Calculated properties

compound; space group; case; theory; remark; result; experimental value
InAlPAs; Pmm2; at 1.5 GPa; DFT (PBEsol); doubtful; "mean high-frequency relative permittivity 10.45; long-wavelength refractive index n∞ averaged over polarisation directions 3.232"; -
BaSrCa2Bi2O; I4mm; -; AK13; -; "mean high-frequency relative permittivity 7.804; long-wavelength refractive index n∞ averaged over polarisation directions 2.793"; -
YScCO; P6₃mc; -; DFT (PBEsol); doubtful; "mean high-frequency relative permittivity 8.934; long-wavelength refractive index n∞ averaged over polarisation directions 2.989"; -
In₂SnI₄; C2/m; -; DFT (PBEsol); doubtful; "mean high-frequency relative permittivity 6.955; long-wavelength refractive index n∞ averaged over polarisation directions 2.637"; -
lithium gallium nitride; Ia-3; -; r²SCAN+D3(BJ); -; "mean high-frequency relative permittivity 4.747; long-wavelength refractive index n∞ averaged over polarisation directions 2.179; double refraction (ne − no) 0.000"; -
wurtzite AlSb; P63mc; -; DFT (PBEsol); doubtful; "mean high-frequency relative permittivity 11.71; long-wavelength refractive index n∞ averaged over polarisation directions 3.421"; "AlSb (F-43m): refractive index 3.445 (at the band-gap energy); AlSb (zincblende, F-43m): electronic permittivity 10.24 (from refractive index)"
argyrodite-type Li₆PSe₅Cl; -; -; DFT (PBEsol); doubtful; "mean high-frequency relative permittivity 4.271; long-wavelength refractive index n∞ averaged over polarisation directions 2.067"; -
Mg₂Cd₃SSe₄; Imm2; -; DFT (PBEsol); doubtful; "mean high-frequency relative permittivity 6.046; long-wavelength refractive index n∞ averaged over polarisation directions 2.459"; -